Simulation summary

| Compound | Symmetry | Functional | Energy of formation [eV per atom] |
|---|---|---|---|
| Zr3NbRu2 | P4/mmm, #123 | r2SCAN | -0.43 |
| double perovskite Sr2GdNbO6 | - | r2SCAN | -3.34 |
| Cs2NbCl2F4 | C2/m, #12 | r2SCAN+rVV10 | -2.88 |
| VC10N2H8F3 | I222, #23 | r2SCAN+rVV10 | -0.56 |
| Rb3CuPd2F9 | C2/m | r2SCAN+U | -2.23 |
| TaRhCu | Ama2 | r2SCAN | -0.32 |
| TiFe2Zn | P4/mmm, #123 | r2SCAN | -0.06 |
| Na2Li2MnO4 | C2/m, #12 | r2SCAN+U | -1.94 |
| WPd14Cu | P4/mmm | r2SCAN | -0.06 |
| Sc4Ni3Al16 | P4/mmm, #123 | r2SCAN | -0.51 |
| Ag2Ga12Te19 | P1, #1 | r2SCAN+rVV10 | -0.30 |
| Zr2CoNi9 | P4/mmm | r2SCAN | -0.23 |